Computed values

According to r2SCAN, ordered Sc₀.₇₅In₀.₂₅N (P2₁/m) (+1.5% [100] uniaxial strain) has a conduction-band effective mass of 0.45 m_0. At the LDA level, ordered Si₀.₅Sn₀.₅ (Cm) (remark: doubtful: it includes the strain energy of another functional's geometry) shows an enthalpy of formation of 0.15 eV atom⁻¹. According to r2SCAN, L12 TiNi3 (Pm-3m) has an electronic density of states near the Fermi level (within about 0.2 eV) of 0.399 states/eV per atom, a mean Fermi speed of 2.132 10⁵ m/s, a Hill shear modulus of 105.7 GPa, a polycrystalline Young's modulus (Hill) of 271.7 GPa, a single-crystal elastic constant C11 of 314.8 GPa and a single-crystal elastic constant C12 of 158.9 GPa. At the revPBE level, LuYO₃ (P3m1) shows a conduction-band effective mass of 0.48 m_0. At the HSE06@PBE level, MgCdSn2O4 (Pm) (at 12 GPa) shows a calculated minimum direct band gap of 1.625 eV. At the HSE06@PBE level, an ultrathin sheet of GaN (gallium nitride) shows an IP of 6.20 eV. At the LDA level, TiSi2O6 (C222) (-0.8% uniaxial strain along [010]) shows a mean atomic volume of 15.2 Å3/atom. According to PBE, an ultrathin sheet of VSe₂ (vanadium diselenide) has a cell parameter a of 3.353 Å, a mean nearest-neighbour distance of 2.498 Å and a thickness between the outermost atoms of 3.156 Å. According to PET-OMAD-S (machine-learned potential), BaSrHfZrO6 (F-43m) has a mean atomic volume of 14.2 Å3/atom. At the rev-vdW-DF2 level, ordered GaSe₀.₅S₀.₅ (P6̄m2) shows a ρ of 4.459 g/cm3, a mean nearest-neighbour distance of 2.413 Å, a cell parameter a of 3.695 Å, a c lattice constant of 15.78 Å and an average distance from the Ga site to its 4 nearest neighbors of 2.425 Å. According to r2SCAN, CaSnHf₂O₆ (Amm2) has a conduction-band effective mass of 0.83 m_0. At the PBE0 level, ZrSi₂O₆ (C222) shows a calculated minimum direct band gap of 7.708 eV.